We ran HSE06 on EuHP4O12 (No. 2) and found that its calculated Eg^dir is 3.84 eV.

We ran r²SCAN+rVV10 on K3Na3SrI8 (R-3m) and found that its calculated Eg^dir is 4.49 eV and its calculated fundamental gap including spin–orbit effects is 4.16 eV.

We ran HSE06 on CaFeAs2O7 (No. 14) and found that its calculated Eg^dir is 2.73 eV.

When C12H26Cl2N2O2 (No. 2) is calculated with HSE06, the calculated Eg^dir is 7.09 eV and the calculated fundamental gap including spin–orbit effects is 7.08 eV.

We ran HSE06 on Ba2HTeF (I-4m2) and found that its calculated Eg^dir is 2.69 eV, its calculated fundamental gap including spin–orbit effects is 2.42 eV and its calculated min. direct gap (incl. SOC) is 2.42 eV.

When Ni3Ti2Te3O16 (No. 8) is calculated with r²SCAN+U, the calculated Eg^dir is 1.15 eV and the calculated fundamental gap including spin–orbit effects is 1.14 eV.

We ran r²SCAN on NaAgOsCl6 (P-31c) and found that its calculated Eg^dir is 0.21 eV and its calculated fundamental gap including spin–orbit effects is 0.25 eV.

We ran HSE06 on La7RuBr12 (No. 148) and found that its calculated Eg^dir is 0.46 eV.

When TiBr2 (No. 164) is calculated with HSE06, the calculated Eg^dir is 2.81 eV.

We ran HSE06 on TaO2(OH) (No. 1) and found that its calculated Eg^dir is 4.38 eV, its calculated fundamental gap including spin–orbit effects is 4.22 eV and its calculated min. direct gap (incl. SOC) is 4.37 eV. When TaO2(OH) (phase not stated) is measured, the optical gap is 4.7 eV (powder, described as N-doped, UV-vis diffuse reflectance).

We ran r²SCAN+rVV10 on RbKAuI (No. 160) and found that its calculated Eg^dir is 3.19 eV and its calculated fundamental gap including spin–orbit effects is 3.03 eV.

We ran HSE06 on SiPF (No. 156) and found that its calculated Eg^dir is 3.80 eV and its calculated fundamental gap including spin–orbit effects is 3.35 eV.

When Tl3Pu2TiS6 (No. 12) is calculated with HSE06, the calculated Eg^dir is 1.80 eV.

We ran HSE06 on NaIn2I3 (No. 71) and found that its calculated Eg^dir is 2.39 eV, its calculated fundamental gap including spin–orbit effects is 1.93 eV and its calculated min. direct gap (incl. SOC) is 2.30 eV.

When CsLiCoBr4 (No. 11) is calculated with HSE06, the calculated Eg^dir is 3.71 eV.

When C14H8Cl2N4 (No. 14) is calculated with HSE06, the calculated Eg^dir is 2.95 eV and the calculated fundamental gap including spin–orbit effects is 2.95 eV.

When Ca2MgPoO6 (No. 14) is calculated with r²SCAN, the calculated Eg^dir is 2.47 eV and the calculated fundamental gap including spin–orbit effects is 2.32 eV.

When CuHg2GaSe4 (I-42m) is calculated with HSE06, the calculated Eg^dir is 0.48 eV, the calculated fundamental gap including spin–orbit effects is 0.38 eV and the calculated min. direct gap (incl. SOC) is 0.38 eV.

When Li3DyEr2Te6 (No. 12) is calculated with HSE06 (remark: 4f levels left out), the calculated Eg^dir is 2.25 eV, the calculated fundamental gap including spin–orbit effects is 1.26 eV and the calculated min. direct gap (incl. SOC) is 2.13 eV.

We ran HSE06 on Tl2UF7 (No. 15) and found that its calculated Eg^dir is 3.66 eV.

We ran HSE06 on MnO2 (Fd-3m) and found that its calculated Eg^dir is 3.30 eV. Experiment gives MnO2 (β, P42/mnm) a band gap of 0.26 eV.

When Ca2GdOsO6 (No. 12) is calculated with r²SCAN, the calculated Eg^dir is 1.22 eV and the calculated fundamental gap including spin–orbit effects is 0.92 eV.

We ran r²SCAN+rVV10 on In6ICl5 (C2/m) and found that its calculated Eg^dir is 1.12 eV and its calculated fundamental gap including spin–orbit effects is 1.10 eV.

We ran HSE06 on Li3Tl3CdCl8 (R-3m) and found that its calculated Eg^dir is 3.56 eV, its calculated fundamental gap including spin–orbit effects is 2.79 eV and its calculated min. direct gap (incl. SOC) is 3.39 eV.